Formula & System & Method & Remark & Zn 1s XPS binding energy shift (initial-state approximation) referenced to the mean of all Zn sites in the defect-free film [eV] & Zn 1s binding energy shift in the initial-state approximation, relative to the same atom without the defect [eV] \\
\hline
amorphous Ga-Zn oxide (Ga:Zn = 1:5) & Zn atom (neighbours O at 1.93, 2.08 and 2.09 Å; H at 1.63 and 2.19 Å; nearest metal Zn at 2.72 Å; 1.63 Å from the defect) at an O vacancy holding two H (charge 0; as two H on metals; the missing O was bonded to 4 Zn; nearest metals Zn at 2.0 Å, Zn at 2.1 Å, Zn at 2.4 Å, Zn at 2.8 Å and Zn at 2.9 Å) & r²SCAN & not checked against measurements; a learned potential made the glass; includes a lasting rearrangement of the glass; with the core hole its sign may differ & 0.94 & 0.53 \\
a-In-Zn-O (cation ratio In:Zn = 1:2) & Zn atom (bonded to 4 O; to 5 O without the defect; 2.68 Å from the defect) at an O vacancy holding one H (charge +1; as H on metal; the missing O was bonded to 3 In and 2 Zn; nearest metals Zn at 1.9 Å, In at 2.1 Å, In at 2.5 Å, In at 2.7 Å and Zn at 2.7 Å) & r²SCAN & not checked against measurements; a learned potential made the glass; without the cell's charged background, about 0.2 eV higher per unit of positive charge; with the core hole its sign may differ & -0.08 & -0.06 \\
a-Ga-Zn-O (cation ratio Ga:Zn = 2:1) & Zn atom (bonded to 4 O; 3.72 Å from the defect) at an O vacancy (charge 0; the missing O was bonded to 2 Ga and 1 Zn; nearest metals Ga at 1.5 Å, Ga at 1.7 Å, Zn at 2.6 Å, Zn at 3.2 Å and Ga at 3.6 Å) & r²SCAN & not checked against measurements; a learned potential made the glass; with the core hole its sign may differ & -0.35 & 0.09 \\
a-In-Zn-O (cation ratio In:Zn = 1:5) & Zn atom (bonded to 4 O; 2.55 Å from the defect) at interstitial H (charge +1; as a hydroxyl; nearest metals Zn at 2.4 Å, Zn at 2.5 Å, Zn at 2.5 Å, Zn at 2.6 Å and In at 2.7 Å) & r²SCAN & not checked against measurements; a learned potential made the glass; without the cell's charged background, about 0.2 eV higher per unit of positive charge; with the core hole its sign may differ & 0.15 & -0.07 \\